First-principles data

When AlIn2Zr (No. 139) is calculated with DFT-r2SCAN, the heat of formation is -0.35 eV/atom.
We ran DFT-r2SCAN on Ga3As2Sb (No. 186) and found that its heat of formation is -0.34 eV/atom.